1. Pb<sub>2</sub>CdSnTe<sub>4</sub> (lead cadmium tin telluride) (Imm2, no. 44): DFT (LDA) (remark: doubtful: it includes the strain energy of another functional's geometry) relative energy vs. the P4mm ordering with 29% heteroatomic pairs -1.487 meV per atom